[r2SCAN meta-GGA] Mg-Au-In compound Mg3Au4In (P4/mmm, #123): modulus of rigidity (G) = 27.2 GPa, Young's modulus of elasticity = 74.4 GPa, Poisson's ratio = 0.37, mass density = 11.2 g/cm³, inverse volume compressibility = 95.3 GPa, A^U = 3.3
[r2SCAN meta-GGA] Nb-Ni-Zn compound Nb2NiZn (P4/mmm, #123): Vzz(Nb) = 1.21 ×10²¹ V/m², quadrupole asymmetry parameter for niobium = 0.00, absolute value of eQV_zz/h at the niobium nucleus = 9.38 MHz, highest-frequency Nb NQR line = 1.56 MHz, Vzz(Ni) = -2.10 ×10²¹ V/m², quadrupole asymmetry parameter for nickel = 0.00
[r2SCAN meta-GGA] Mg-Pt-Ga compound MgPtGa4 (Cmcm, #63): lightness (L*) = 87, colour parameter a* = -2, b* coordinate in CIELAB colour space = 0.00, chroma C* = 2
[r2SCAN meta-GGA] Mn2Pt3Ga (C2/m): volume per atom = 14.7 Å³/atom
[r2SCAN+rVV10] Rb2KCeCl8 (rubidium potassium cerium chloride) (P-1, #2): saturation magnetization = 0.032 T
[r2SCAN+rVV10] SrLaAgTe3 (strontium lanthanum silver telluride) (P2_1/m, #11): NN Ag–Te separation = 2.86 angstrom, NN La–Te separation = 3.16 angstrom, NN Sr–Te separation = 3.36 angstrom
[r2SCAN meta-GGA] Mg-Au-Zn-Ga compound MgAuZnGa (R3m, #160): wavelength of the dip in R(λ) = 470 nm, minimum reflectance of the dip = 56 %
[r2SCAN meta-GGA] Na2Mn2OSe2 (I4/mmm, #139): magnetic moment per atom = 0.00 μB/atom